| formula | symmetry | functional | remark | DOS near E_F (about ±0.4 eV) [states/eV per atom] |
|---|---|---|---|---|
| Pd₃PtGe₄ | Cmc2₁ | PBE | - | 0.291 |
| cubic perovskite SrTaO3 | Pm-3m | PBEsol | doubtful | 0.244 |